Simulation summary

Task: estimate the PBEsol+SOC result for Rh2MnIn [P4/mmm] (spins up-up-down).
Answer: largest on-site spin moment 3.589 μ_B, magnitude of the largest atomic orbital magnetic moment 0.023 μ_B and ΔE vs. the calculation with initially parallel spins 30.68 meV per Mn atom

Task: estimate the rev-vdW-DF2 result for NiTe2O6F2 [P-3] (on the lattice of PtTe2O6F2).
Answer: largest on-site spin moment 1.491 μ_B

Q: What does r²SCAN give for Sr2CoB2O6 [C2/m] (-1.5% biaxial strain in the (001) plane)?
A: The largest on-site spin moment is 2.698 μ_B.

Task: estimate the LDA result for LiMnAu2 [Fm-3m] (spins up-up-down-down).
Answer: largest on-site spin moment 3.699 μ_B